When Pb4CdSe2STe2 [Cm] is calculated with GGA-PBEsol (remark: doubtful), the electron effective mass is 0.18 m_e.

We ran WC on the (101) surface of α-TeO2 [P41212] (12.2 Å film) (remark: doubtful: it includes the strain energy of another functional's geometry) and found that its surface energy is 0.59 J/m2.

We ran HSE06@PBE on the ordered Si0.5Ge0.5O2(010) surface [Cmmm] (9.2 Å thick) and found that its calculated smallest direct gap is 3.925 eV.

When Zn substituting for Ga (site 2 of 3) in MgAg2Ga5 [Pbam] (1 in 20) is calculated with GGA-PBEsol, the substitution energy is 0.02 eV.

We ran WC on Sn2Ge4SeTe5 [P3m1] and found that its calculated widest gap near the Fermi level is 0.409 eV and its calculated gap between filled and empty levels is 0.409 eV.

We ran HSE on BiSbOS2 [Cm] (remark: doubtful: it includes the strain energy of another functional's geometry) and found that its energy of mixing from Bi2OS2 and Sb2OS2 in the C2/m structure is -1.701 meV/atom.

We ran HSE on Li4BaBi2 [R-3m] and found that its electron effective mass is 0.36 m_e.

We ran optPBE-vdW on a neutral K vacancy (10-fold site) in K3OBr [P4/mbm] (30-atom cell) and found that its net spin moment of the cell is 1 μB and its largest spin moment on one atom is 0.206 μB.

When a Sn substitutional on Sb (site 2 of 2) in Y6As2Sb3Bi [P-1] (site fraction 1/12) is calculated with LDA, the density of states within about 0.4 eV of the Fermi level is 0.211 states/eV per atom.

We ran HSE on a neutral Mg-on-Sb antisite (4-fold site) in Sr2MgIr4Sb3 [P-4m2] (30-site supercell, all Δμ = 0 relative to the elemental phases) (remark: doubtful: it includes the strain energy of another functional's geometry) and found that its formation energy is 1.13 eV.

When MgPbSe2 [R3m] is calculated with r²SCAN, the hole mass (harmonic mean over directions) is 0.399 m_e.

We ran HSE on the Sc2Co3Al(10-10) surface [P63/mmc] (4.3 Å thick) (remark: doubtful) and found that its work function is 3.39 eV.